{"compound": "WO2F* on Si-terminated tetragonal WSi2(112) with O* preadsorbed at 4.8 nm⁻²", "system": "slab cell with a surface area of 1.24 nm²", "method": "r2SCAN+rVV10//rev-vdW-DF2", "remark": "the same calculation in rev-vdW-DF2 missed its lab check on clean surfaces; the surface itself rearranges", "E_ads (negative if bound) [eV]": -4.63, "adsorption energy difference from the bare surface (positive if weaker) [eV]": 0.45}
{"compound": "amorphous multicomponent oxide with In, Ga and Zn cations in a mole ratio of 10:1:1", "system": "Zn atom (bonded to 4 O at 1.90 to 2.03 Å), non-defective cell, melt-quench realization 7", "method": "r2SCAN meta-GGA", "remark": "such values missed their lab check; a learned potential made the glass", "⁶⁷Zn quadrupole coupling constant (C_Q) [MHz]": 13.7, "quadrupole asymmetry parameter η": 0.52}
{"compound": "out-diffusion of Cl at the γ-TiAl(110) surface terminated by Al", "system": "indices of the four-atom cell, 1.5 Cl atoms/nm², from its most stable site up to 2.15 Å deep to that on the surface", "method": "rev-vdW-DF2", "remark": "not checked against measurements; metastable, as a structure with a displaced host atom lies lower; the saddle leads to a state with a displaced host atom", "E_a (overall, without ZPE) [eV]": 0.19, "zero-point energy (ZPE) contribution to the activation barrier [eV]": -0.03, "pre-exponential factor at 300 °C [s⁻¹]": 1e+13}
{"compound": "HfO2", "space_group": "Pca21", "system": "Y on Hf's site next to Zr on Hf's site, charge 0, spin 1/2, about C1 symmetry", "method": "r2SCAN on HSE06 geometries", "remark": "the electron may be partly the host's own", "net spin magnetization summed over all Hf sites [electrons]": -0.04, "net spin magnetization summed over all O sites [electrons]": 1.04, "net spin magnetization summed over all Y sites [electrons]": 0.00, "net spin magnetization summed over all Zr sites [electrons]": 0.00}
{"compound": "adsorbate-free anatase TiO2(101)", "system": "etch step NF3(g) → F (on 1 Ti) + F (on 2 Ti) + NF (on 1 O), which frees NOF, with the surface's Ti-O and Ti-O parted (NF3 breaking its N-F bond), 1.16 nm² slab cell", "method": "RPBE//r2SCAN+rVV10", "remark": "not checked against measurements", "E(TS) − E(adsorbed state) [eV]": 0.74, "transition-state energy relative to the separated reactants [eV]": 0.94, "reverse reaction barrier [eV]": 4.24, "max_(i<j) (E_j − E_i) along the reaction path [eV]": 0.94}
{"compound": "NbB2", "space_group": "P6/mmm, No. 191", "system": "vacancy-mediated migration of vanadium, replacing niobium, with a niobium-site vacancy as its partner", "method": "optB86b-vdW on r2SCAN geometries", "μ(V) in the lowest-energy state [μ_B]": 0}
{"compound": "amorphous In-Ga-Zn oxide (In:Ga:Zn = 1:1:4)", "system": "O atom (of those within 4 Å) whose 1s level changes most at an O vacancy holding one H (charge +1)", "method": "HSE06 on r2SCAN geometries", "remark": "such values missed their lab check; a learned potential made the glass; some sites include a lasting rearrangement of the glass", "average absolute ¹⁷O quadrupole coupling constant C_Q for 18 sites [MHz]": 3.04, "¹⁷O C_Q magnitude (min of 18 sites) [MHz]": 1.09, "maximum magnitude of the ¹⁷O quadrupolar coupling constant C_Q over 18 sites [MHz]": 5.79, "1σ scatter of absolute ¹⁷O C_Q values over 18 sites [MHz]": 1.27, "average magnitude of C_Q = e²qQ/h for ¹⁷O over the 4 sites with a bonding environment of 1 Ga and 3 Zn [MHz]": 3.08, "average magnitude of C_Q = e²qQ/h for ¹⁷O over the 4 sites with a bonding environment of 2 In and 2 Zn [MHz]": 2.80}
{"compound": "gas-phase ligand metathesis Hf(N(CH3)2)4 + Al(CH3)3 → Hf(N(CH3)2)3(CH3) + Al(N(CH3)2)(CH3)2", "method": "collision-limit rate theory on r2SCAN-D4//ωB97X-D3(BJ)", "remark": "not checked against measurements; no saddle was found, and the real rate may be far lower; one step's saddle wasn't found in DFT; the pair may be trapped as a complex", "base-10 logarithm of an upper limit to the limiting high-pressure rate constant k_∞ in cm³ molecule⁻¹ s⁻¹ at 100 °C": -10.3, "base-10 logarithm of an upper limit to the limiting high-pressure rate constant k_∞ in cm³ molecule⁻¹ s⁻¹ at 200 °C": -10.1, "base-10 logarithm of an upper limit to the limiting high-pressure rate constant k_∞ in cm³ molecule⁻¹ s⁻¹ at 300 °C": -10.0, "base-10 logarithm of an upper limit to the limiting high-pressure rate constant k_∞ in cm³ molecule⁻¹ s⁻¹ at 400 °C": -9.9}
{"compound": "RuSi", "space_group": "Pm-3m, No. 221", "system": "under (123)[11-1] shear, all other stress components relaxed", "method": "r2SCAN meta-GGA", "strain energy at 1.4% shear strain [meV per atom]": 1.0, "strain energy at 3.5% shear strain [meV per atom]": 6.1, "strain energy at 7% shear strain [meV per atom]": 25.0, "strain energy at 10.5% shear strain [meV per atom]": 55.9}
{"compound": "In substituting for W in amorphous Ni55W45", "system": "avg. over sites", "method": "RPBE on r2SCAN geometries", "remark": "not checked against measurements; a learned potential made the glass; only 1 site gave a value", "site-substitution energy against elemental bulk In and W [eV]": 1.00}
{"compound": "F adsorbed on Ru(10-10)", "system": "1.4 F atoms per nm², energetically preferred site", "method": "rev-vdW-DF2", "frozen-host frequency of the lowest-lying of the three vibrational modes of the fluorine atom [cm^-1]": 102, "vibrational wavenumber of F in the frozen host (intermediate mode of three) [cm^-1]": 184, "largest of the three fluorine vibration frequencies in the rigid-lattice approximation [cm^-1]": 388}
{"compound": "gaseous Ga(O2CH)3", "system": "name: tris(formato)gallium", "method": "binary-encounter-Bethe (BEB) theory on Hartree-Fock orbitals with an ωB97M-V threshold", "remark": "not checked against measurements", "total ionisation cross section σ_ion for 12 eV electrons [Å²]": 0.0639, "total ionisation cross section σ_ion for 15 eV electrons [Å²]": 0.834}